DFT results

Cr4Rh3Ir2 in C2/m / r²SCAN / electric field gradient (EFG) V$_{zz}$ at iridium nuclei 6.44 ×10²¹ V/m² / η of the EFG at Ir 0.26 / Ir quadrupolar coupling constant C$_Q$ (absolute value) 127 MHz / highest-frequency Ir NQR line 64.2 MHz
Tl3HgZn2F9 in P-3m1 / r²SCAN / electric field gradient (EFG) V$_{zz}$ at mercury nuclei -4.86 ×10²¹ V/m² / η of the EFG at Hg 0.00 / Hg quadrupolar coupling constant C$_Q$ (absolute value) 45.5 MHz / highest-frequency Hg NQR line 22.7 MHz
Ba2AuSn in P4/mmm / r²SCAN / electric field gradient (EFG) V$_{zz}$ at gold nuclei 2.12 ×10²¹ V/m² / η of the EFG at Au 0.00
HfPt$_2$Ag in P4/mmm / r²SCAN / electric field gradient (EFG) V$_{zz}$ at hafnium nuclei 12.1 ×10²¹ V/m² / Hf quadrupolar coupling constant C$_Q$ (absolute value) 982 MHz / highest-frequency Hf NQR line 210 MHz / electric field gradient (EFG) V$_{zz}$ at platinum nuclei -17.4 ×10²¹ V/m² / η of the EFG at Pt 0.00
Ti$_3$V$_3$Ir$_2$ in R32 / r²SCAN / electric field gradient (EFG) V$_{zz}$ at iridium nuclei -0.80 ×10²¹ V/m² / η of the EFG at Ir 0.00 / Ir quadrupolar coupling constant C$_Q$ (absolute value) 15.8 MHz / highest-frequency Ir NQR line 7.90 MHz
CsTlHgCl$_4$ in P2$_1$/m / r²SCAN+rVV10 / electric field gradient (EFG) V$_{zz}$ at mercury nuclei -19.0 ×10²¹ V/m² / η of the EFG at Hg 0.04 / Hg quadrupolar coupling constant C$_Q$ (absolute value) 178 MHz / highest-frequency Hg NQR line 88.9 MHz
cubic Laves phase CeOs$_2$ / r²SCAN / electric field gradient (EFG) V$_{zz}$ at osmium nuclei -27.7 ×10²¹ V/m² / η of the EFG at Os 0.00 / Os quadrupolar coupling constant C$_Q$ (absolute value) 577 MHz / highest-frequency Os NQR line 288 MHz
Ca$_2$Pt$_3$Au$_4$ in Fmmm / r²SCAN / electric field gradient (EFG) V$_{zz}$ at gold nuclei -19.5 ×10²¹ V/m² / η of the EFG at Au 0.59
LaMg4Ir2 in P42/mnm / r²SCAN / electric field gradient (EFG) V$_{zz}$ at lanthanum nuclei -1.82 ×10²¹ V/m² / η of the EFG at La 0.52 / La quadrupolar coupling constant C$_Q$ (absolute value) 9.07 MHz / highest-frequency La NQR line 1.89 MHz
HoPtGe$_2$ in Immm / r²SCAN / electric field gradient (EFG) V$_{zz}$ at platinum nuclei 6.11 ×10²¹ V/m² / η of the EFG at Pt 0.84
CeAuPb in P6$_3$/mmc / r²SCAN / electric field gradient (EFG) V$_{zz}$ at gold nuclei 21.5 ×10²¹ V/m² / η of the EFG at Au 0.02 / Au quadrupolar coupling constant C$_Q$ (absolute value) 284 MHz / highest-frequency Au NQR line 142 MHz
Y$_2$PtCuAl$_4$ in Amm2 / r²SCAN / electric field gradient (EFG) V$_{zz}$ at platinum nuclei 16.0 ×10²¹ V/m² / η of the EFG at Pt 0.07
Ta$_{14}$AuS$_2$ in R$\bar{3}$ / r²SCAN / electric field gradient (EFG) V$_{zz}$ at gold nuclei 8.40 ×10²¹ V/m² / η of the EFG at Au 0.00 / Au quadrupolar coupling constant C$_Q$ (absolute value) 111 MHz / highest-frequency Au NQR line 55.6 MHz
Rb$_2$HgCdCl$_6$ in I4/m / r²SCAN+rVV10 / electric field gradient (EFG) V$_{zz}$ at mercury nuclei 12.0 ×10²¹ V/m² / η of the EFG at Hg 0.01
Rb$_3$HgGe$_2$Br$_9$ in P$\bar{3}$m1 / r²SCAN+rVV10 / electric field gradient (EFG) V$_{zz}$ at mercury nuclei -0.33 ×10²¹ V/m² / η of the EFG at Hg 0.00 / Hg quadrupolar coupling constant C$_Q$ (absolute value) 3.08 MHz / highest-frequency Hg NQR line 1.54 MHz
Ba$_3$EuIr$_2$O$_9$ in C2/c / r²SCAN / electric field gradient (EFG) V$_{zz}$ at iridium nuclei 29.9 ×10²¹ V/m² / η of the EFG at Ir 0.08 / Ir quadrupolar coupling constant C$_Q$ (absolute value) 589 MHz / highest-frequency Ir NQR line 295 MHz
ScAuGa in P$\bar{6}$m2 / r²SCAN / electric field gradient (EFG) V$_{zz}$ at gold nuclei 34.6 ×10²¹ V/m² / η of the EFG at Au 0.00 / Au quadrupolar coupling constant C$_Q$ (absolute value) 457 MHz / highest-frequency Au NQR line 229 MHz
SrPtGe2 in R-3m / r²SCAN / electric field gradient (EFG) V$_{zz}$ at platinum nuclei 16.8 ×10²¹ V/m² / η of the EFG at Pt 0.00
SrPt$_2$Sn$_2$ in C2/m / r²SCAN / electric field gradient (EFG) V$_{zz}$ at platinum nuclei -19.4 ×10²¹ V/m² / η of the EFG at Pt 0.55
ordered Ba$_3$In$_{0.5}$Al$_{0.5}$ in I4/mmm / r²SCAN / electric field gradient (EFG) V$_{zz}$ at indium nuclei -3.21 ×10²¹ V/m² / η of the EFG at In 0.08 / In quadrupolar coupling constant C$_Q$ (absolute value) 59.9 MHz / highest-frequency In NQR line 9.98 MHz / electric field gradient (EFG) V$_{zz}$ at aluminum nuclei -0.70 ×10²¹ V/m² / η of the EFG at Al 0.12
Sc$_4$MgRhIr$_2$ in R$\bar{3}$m / r²SCAN / electric field gradient (EFG) V$_{zz}$ at iridium nuclei -3.13 ×10²¹ V/m² / η of the EFG at Ir 0.00 / Ir quadrupolar coupling constant C$_Q$ (absolute value) 61.8 MHz / highest-frequency Ir NQR line 30.9 MHz
Mg$_4$IrIn in C2/c / r²SCAN / electric field gradient (EFG) V$_{zz}$ at iridium nuclei -38.0 ×10²¹ V/m² / η of the EFG at Ir 0.12 / Ir quadrupolar coupling constant C$_Q$ (absolute value) 750 MHz / highest-frequency Ir NQR line 376 MHz
Fe4Rh3Pt2 in C2/m / r²SCAN / electric field gradient (EFG) V$_{zz}$ at platinum nuclei 9.37 ×10²¹ V/m² / η of the EFG at Pt 0.24
TiIr$_4$Al$_3$ in I4/mmm / r²SCAN / electric field gradient (EFG) V$_{zz}$ at iridium nuclei 11.6 ×10²¹ V/m² / η of the EFG at Ir 0.19
BaAuAs$_2$ in Cmcm / r²SCAN+rVV10 / electric field gradient (EFG) V$_{zz}$ at gold nuclei -3.79 ×10²¹ V/m² / η of the EFG at Au 0.22
Pt$_2$Ga$_{13}$ in P$\bar{1}$ / r²SCAN / electric field gradient (EFG) V$_{zz}$ at platinum nuclei -7.22 ×10²¹ V/m² / η of the EFG at Pt 0.65
Ba2NiGa in R3m / r²SCAN+rVV10 / electric field gradient (EFG) V$_{zz}$ at nickel nuclei 3.85 ×10²¹ V/m² / η of the EFG at Ni 0.35 / Ni quadrupolar coupling constant C$_Q$ (absolute value) 15.1 MHz / highest-frequency Ni NQR line 7.70 MHz / electric field gradient (EFG) V$_{zz}$ at gallium nuclei 6.28 ×10²¹ V/m² / η of the EFG at Ga 0.35
TaVNiIr in Pmmm / r²SCAN / electric field gradient (EFG) V$_{zz}$ at iridium nuclei -7.96 ×10²¹ V/m² / η of the EFG at Ir 0.08 / Ir quadrupolar coupling constant C$_Q$ (absolute value) 157 MHz / highest-frequency Ir NQR line 78.6 MHz
MnRhPt$_2$ in Cmmm / r²SCAN / electric field gradient (EFG) V$_{zz}$ at platinum nuclei 5.02 ×10²¹ V/m² / η of the EFG at Pt 0.33
Co$_2$RuIr$_2$ in P$\bar{3}$m1 / r²SCAN / electric field gradient (EFG) V$_{zz}$ at ruthenium nuclei 0.51 ×10²¹ V/m²
orthorhombic osmium(VI) fluoride / r²SCAN+rVV10 / electric field gradient (EFG) V$_{zz}$ at osmium nuclei -32.5 ×10²¹ V/m² / η of the EFG at Os 0.71 / Os quadrupolar coupling constant C$_Q$ (absolute value) 676 MHz / highest-frequency Os NQR line 365 MHz
Pd$_3$Au$_2$Sb$_2$ in C2/m / r²SCAN / electric field gradient (EFG) V$_{zz}$ at gold nuclei -8.68 ×10²¹ V/m² / η of the EFG at Au 0.53 / Au quadrupolar coupling constant C$_Q$ (absolute value) 115 MHz / highest-frequency Au NQR line 60.1 MHz